Compound; Case; Method; Remark; In 1s binding energy shift without final-state effects, relative to the In average in the defect-free film [eV]; Initial-state In 1s core-level shift (CLS) from the same atom's binding energy in the pristine structure [eV]
a-InZnO (In:Zn = 5:1); "In atom (bonded to 5 O and 1 H; to 5 O without the defect; 2.04 Å from the defect) at interstitial H (charge -1; as H on metal; nearest metals In at 1.9 Å, In at 2.0 Å, In at 2.8 Å, Zn at 3.0 Å and In at 3.2 Å)"; r2SCAN; "not checked against measurements; a learned potential made the glass; usually not the lowest form at this charge; includes a lasting rearrangement of the glass; without the cell's charged background, about 0.2 eV higher per unit of positive charge; with the core hole its sign may differ"; -0.23; -0.21
a-InZnO (In:Zn = 1:1); "In atom (bonded to 5 O; 3.88 Å from the defect) at an O vacancy holding one H (charge +1; as H on metal; the missing O was bonded to 2 In and 2 Zn; nearest metals Zn at 1.9 Å, In at 2.1 Å, Zn at 2.6 Å, In at 3.0 Å and In at 3.6 Å)"; r2SCAN; "not checked against measurements; a learned potential made the glass; without the cell's charged background, about 0.2 eV higher per unit of positive charge; with the core hole its sign may differ"; -0.20; -0.03
amorphous In-Ga oxide (In:Ga = 2:1); "In atom (bonded to 5 O; 2.98 Å from the defect) at interstitial H (charge -1; as H on metal; nearest metals In at 1.8 Å, In at 2.0 Å, In at 3.0 Å, In at 3.4 Å and Ga at 3.5 Å)"; r2SCAN; "not checked against measurements; a learned potential made the glass; usually not the lowest form at this charge; includes a lasting rearrangement of the glass; without the cell's charged background, about 0.2 eV higher per unit of positive charge; with the core hole its sign may differ"; -0.20; -0.10
a-In–Ga–Zn–O with cation ratio In:Ga:Zn = 3:1:2; "In atom (bonded to 5 O; to 6 O without the defect; 3.13 Å from the defect) at an O vacancy with one H 2.8 Å away (charge -1; as H on metal; the missing O was bonded to 1 In, 1 Ga and 2 Zn; the metals nearest to the vacant site are Ga at 1.5 Å, In at 1.8 Å, Zn at 2.7 Å, Zn at 2.9 Å and Zn at 3.0 Å)"; r2SCAN; "not checked against measurements; a learned potential made the glass; it may ionize in a larger cell; metals trap two of the electrons, and in HSE06 such forms are almost never as stable as charge +1; without the cell's charged background, about 0.2 eV higher per unit of positive charge; with the core hole its sign may differ"; -0.04; 0.03
a-InGaO (In:Ga = 1:2); "In atom (bonded to 5 O; 2.61 Å from the defect) at an O vacancy holding two H (charge 0; as two H on metals; the missing O was bonded to 2 Ga; nearest metals Ga at 1.7 Å, Ga at 1.9 Å, Ga at 2.6 Å, In at 3.4 Å and In at 3.5 Å)"; r2SCAN; "not checked against measurements; a learned potential made the glass; includes a lasting rearrangement of the glass; with the core hole its sign may differ"; 0.61; 0.19
a-InGaO (In:Ga = 1:1); "In atom (bonded to 5 O; 2.70 Å from the defect) at interstitial H (charge -1; as a hydroxyl; nearest metals Ga at 2.4 Å, In at 2.7 Å, In at 2.8 Å, Ga at 3.0 Å and Ga at 3.1 Å)"; r2SCAN; "not checked against measurements; a learned potential made the glass; it may ionize in a larger cell; metals trap two of the electrons, and in HSE06 such forms are almost never as stable as charge +1; without the cell's charged background, about 0.2 eV higher per unit of positive charge; with the core hole its sign may differ"; 0.36; 0.28
a-In–Ga–Zn–O with cation ratio In:Ga:Zn = 3:2:1; "In atom (bonded to 5 O; 2.55 Å from the defect) at an O vacancy holding one H (charge +1; as H on metal; the missing O was bonded to 1 In and 2 Ga; nearest metals Ga at 1.7 Å, Ga at 2.1 Å, In at 2.5 Å, Ga at 3.0 Å and Zn at 3.6 Å)"; r2SCAN; "not checked against measurements; a learned potential made the glass; without the cell's charged background, about 0.2 eV higher per unit of positive charge; with the core hole its sign may differ"; 0.20; 0.03
amorphous In-Ga-Zn oxide (In:Ga:Zn = 5:1:6); "In atom (neighbours O at 2.05, 2.08, 2.12, 2.18 and 2.21 Å; nearest metal In at 3.03 Å; 2.67 Å from the defect) at interstitial H (charge +1; as a hydroxyl; nearest metals In at 2.6 Å, In at 2.7 Å, In at 2.7 Å, Zn at 2.9 Å and Ga at 2.9 Å)"; r2SCAN; "not checked against measurements; a learned potential made the glass; includes a lasting rearrangement of the glass; without the cell's charged background, about 0.2 eV higher per unit of positive charge; with the core hole its sign may differ"; -0.14; 0.42
a-In–Ga–Zn–O with cation ratio In:Ga:Zn = 3:1:1; "In atom (bonded to 5 O; 3.52 Å from the defect) at interstitial H (charge -1; as a hydroxyl; nearest metals Ga at 2.5 Å, In at 2.6 Å, In at 2.6 Å, Ga at 2.6 Å and In at 3.1 Å)"; r2SCAN; "not checked against measurements; a learned potential made the glass; metals trap two of the electrons, and in HSE06 such forms are almost never as stable as charge +1; without the cell's charged background, about 0.2 eV higher per unit of positive charge; with the core hole its sign may differ"; 0.30; 0.56
a-InZnO (In:Zn = 1:3); "In atom (bonded to 6 O; to 5 O without the defect; 3.53 Å from the defect) at an O vacancy (charge 0; the missing O was bonded to 3 In and 1 Zn; nearest metals In at 1.8 Å, In at 2.0 Å, Zn at 2.5 Å, In at 2.7 Å and In at 3.5 Å)"; r2SCAN; "not checked against measurements; a learned potential made the glass; it may ionize in a larger cell; with the core hole its sign may differ"; -0.10; 0.01
a-In–Ga–Zn–O with cation ratio In:Ga:Zn = 2:3:1; "In atom (with a share of the trapped electrons; neighbours O at 2.08, 2.12, 2.12 and 2.36 Å; nearest metal Zn at 2.53 Å; 2.2 Å from the defect) at an O vacancy with one H 2.9 Å away (charge -1; as H on metal; the missing O was bonded to 2 In and 2 Ga; the metals nearest to the vacant site are Zn at 0.9 Å, In at 2.2 Å, In at 2.4 Å, Ga at 2.6 Å and Zn at 3.4 Å)"; r2SCAN; "not checked against measurements; a learned potential made the glass; metals trap two of the electrons, and in HSE06 such forms are almost never as stable as charge +1; without the cell's charged background, about 0.2 eV higher per unit of positive charge; with the core hole its sign may differ"; -0.08; 0.06
a-In–Ga–Zn–O with cation ratio In:Ga:Zn = 10:1:1; "In atom (neighbours O at 2.08, 2.10, 2.17, 2.18, 2.26 and 2.27 Å; nearest metal Zn at 3.01 Å; 2.6 Å from the defect) at interstitial H (charge +1; as a hydroxyl; nearest metals In at 2.6 Å, In at 2.6 Å, Zn at 2.7 Å, In at 2.8 Å and In at 3.3 Å)"; r2SCAN; "not checked against measurements; a learned potential made the glass; without the cell's charged background, about 0.2 eV higher per unit of positive charge; with the core hole its sign may differ"; -0.31; -0.36
a-In–Ga–Zn–O with cation ratio In:Ga:Zn = 2:1:1; "In atom (bonded to 5 O and 1 H; to 6 O without the defect; 1.94 Å from the defect) at an O vacancy holding one H (charge +1; as H on metal; the missing O was bonded to 3 In; nearest metals In at 1.9 Å, In at 2.1 Å, In at 2.3 Å, In at 3.1 Å and Ga at 3.3 Å)"; r2SCAN; "not checked against measurements; a learned potential made the glass; without the cell's charged background, about 0.2 eV higher per unit of positive charge; with the core hole its sign may differ"; -0.02; 0.71
a-InZnO (In:Zn = 2:1); "In atom (bonded to 6 O; 3.45 Å from the defect) at an O vacancy holding two H (charge 0; as two H on metals; the missing O was bonded to 1 In and 2 Zn; nearest metals Zn at 2.0 Å, In at 2.1 Å, Zn at 2.3 Å, In at 3.4 Å and In at 3.4 Å)"; r2SCAN; "not checked against measurements; a learned potential made the glass; with the core hole its sign may differ"; -0.14; -0.29
In2O3 (amorphous); "In atom (bonded to 5 O; 3.18 Å from the defect) at interstitial H (charge -1; as a hydroxyl; nearest metals In at 2.6 Å, In at 2.7 Å, In at 2.9 Å, In at 3.2 Å and In at 3.2 Å)"; r2SCAN; "not checked against measurements; a learned potential made the glass; metals trap two of the electrons, and in HSE06 such forms are almost never as stable as charge +1; includes a lasting rearrangement of the glass; without the cell's charged background, about 0.2 eV higher per unit of positive charge; with the core hole its sign may differ"; -0.16; 0.28
a-In–Ga–Zn–O with cation ratio In:Ga:Zn = 2:1:3; "In atom (bonded to 4 O; 3.95 Å from the defect) at an O vacancy (charge +2; the missing O was bonded to 3 In and 1 Ga; nearest metals In at 2.2 Å, In at 2.3 Å, In at 2.5 Å, Ga at 2.6 Å and Ga at 3.1 Å)"; r2SCAN; "not checked against measurements; a learned potential made the glass; without the cell's charged background, about 0.2 eV higher per unit of positive charge; with the core hole its sign may differ"; 0.64; 0.11